PET-OMat-S (machine-learned potential) predicts that ordered CuMnAs0.5Sb0.5 [P4mm, tetragonal] has a C44 of 6.83 GPa.

PET-OMat-S (machine-learned potential) predicts that ordered TiW0.5Mo0.5Al6 [P4/mmm, tetragonal] has a C44 of 91.07 GPa, a Poisson's ratio ν_H in the Hill approximation of 0.229, a polycrystalline longitudinal sound velocity of 6.912 km/s, a speed of sound (shear waves, polycrystal) of 4.099 km/s and a Debye temperature from elastic constants of 543.0 K.

PET-OMAD-S (machine-learned potential) gives Sr2Pd5Cd5 [P-6m2] a C44 of 32.88 GPa.

MACE-MPA-0 (machine-learned potential) predicts that molybdenum cobalt phosphide (MoCoP2) [P-3m1, trigonal] has a C44 of 155.2 GPa, a Poisson's ratio ν_H in the Hill approximation of 0.307, a polycrystalline longitudinal sound velocity of 7.226 km/s, a speed of sound (shear waves, polycrystal) of 3.811 km/s and a Debye temperature from elastic constants of 540.6 K.